GGA-PBEsol run on CaCsCO3F in P-6m2 (remark: doubtful) finished: hole mass (harmonic mean over directions) = 1.615 m_e
r²SCAN run on BaAgAsO4 in Cmcm finished: hole mass (harmonic mean over directions) = 1.598 m_e
r²SCAN run on In7P2As5 in R3m (remark: doubtful: the gap is so narrow that the bands may be inverted) finished: hole mass (harmonic mean over directions) = 0.062 m_e
GGA-PBEsol run on In2GaAl3P6 in C222 finished: hole mass (harmonic mean over directions) = 0.264 m_e, shear modulus (Hill average) = 41.16 GPa, Young's modulus (Hill average) = 105.3 GPa, Poisson's ratio (Hill average) = 0.279, Vickers hardness (empirical estimate) = 6.215 GPa
optPBE-vdW run on SnPb2S2Se in P3m1 finished: hole mass (harmonic mean over directions) = 0.128 m_e, shear modulus (Hill average) = 24.14 GPa, Young's modulus (Hill average) = 61.04 GPa, elastic constant C11 = 81.79 GPa, elastic constant C12 = 25.65 GPa
r²SCAN run on Zn2SnSeS3 in Cm finished: hole mass (harmonic mean over directions) = 0.448 m_e, highest zone-centre vibration of the computed cell = 343.2 cm⁻¹, energy of mixing from Zn2SnSe4 and Zn2SnS4 in the I-42m structure = 3.022 meV/atom
mTASK run on NaPtO6I in P312 finished: hole mass (harmonic mean over directions) = 3.676 m_e
HSE run on SnCdCuAgS4 in I-4 finished: hole mass (harmonic mean over directions) = 0.375 m_e
LDA run on ordered Zn0.5Cd0.5AlAsO in P21 finished: hole mass (harmonic mean over directions) = 0.604 m_e, energy of mixing from ZnAlAsO and CdAlAsO in the Pca21 structure = -2.163 meV/atom
r²SCAN run on TaScSr2O6 in R-3 finished: hole mass (harmonic mean over directions) = 3.209 m_e
r²SCAN run on Al3InSc2N6 in Pm finished: hole mass (harmonic mean over directions) = 0.547 m_e, highest zone-centre vibration of the computed cell = 734.7 cm⁻¹
MS1 run on ordered BeMgSe0.5Te1.5 in R3m finished: hole mass (harmonic mean over directions) = 0.478 m_e
GGA-PBEsol run on GaYSe2 in Pm finished: hole mass (harmonic mean over directions) = 0.106 m_e
HSE run on PdK2S2 in Cmc21 finished: hole mass (harmonic mean over directions) = 1.460 m_e, shear modulus (Hill average) = 14.54 GPa, Young's modulus (Hill average) = 38.38 GPa, highest zone-centre vibration of the computed cell = 335.8 cm⁻¹, Poisson's ratio (Hill average) = 0.320, longitudinal speed of sound in a polycrystal = 4.085 km/s
AK13 run on Rb3Cu2I5 in Immm (remark: doubtful) finished: hole mass (harmonic mean over directions) = 1.623 m_e
LDA run on Zn2MgRbKSe4 in Cm (remark: doubtful) finished: hole mass (harmonic mean over directions) = 0.907 m_e
TASK run on BeSr3N2O in P4/mmm finished: hole mass (harmonic mean over directions) = 0.799 m_e
AM05 run on La2TeH4 in R-3m finished: hole mass (harmonic mean over directions) = 0.644 m_e
WC run on LuInO2F2 in Pc (remark: doubtful) finished: hole mass (harmonic mean over directions) = 1.527 m_e
HSE run on ordered Mg0.2Hg0.8Te in R3m (remark: doubtful: the gap is so narrow that the bands may be inverted) finished: hole mass (harmonic mean over directions) = 0.072 m_e
SG4 run on In2S2Se in R-3m finished: hole mass (harmonic mean over directions) = 0.865 m_e
AM05 run on HgAs2 in Pna21 (remark: doubtful) finished: hole mass (harmonic mean over directions) = 0.334 m_e
r²SCAN run on ordered Mo0.25W0.75O3 in P1 finished: hole mass (harmonic mean over directions) = 3.097 m_e, shear modulus (Hill average) = 44.83 GPa, Young's modulus (Hill average) = 100.7 GPa, highest zone-centre vibration of the computed cell = 1062 cm⁻¹, energy of mixing from WO3 and MoO3 in the P21/c structure = 2.056 meV/atom, Poisson's ratio (Hill average) = 0.123
vdW-DF-cx run on Hf3Sr2O8 in C2/m finished: hole mass (harmonic mean over directions) = 2.464 m_e